DFT results

When a short-circuited capacitor of tetragonal P4mm BaTiO3(001) with Ru-terminated RuAl(001) electrodes (17 cation planes thick, ending in BaO, CsCl-type RuAl strained to fit the film, abrupt single-domain model) is calculated with r2SCAN+rVV10 (remark: not checked against measurements), the average out-of-plane polar cation–anion displacement in the bulk is 0.14 Å.